Computed values

- Li2SrSiO4 [P3121]: DFT-r2SCAN (remark: signs depend on the cell's orientation) second-harmonic generation coefficient d11 0.17 pm/V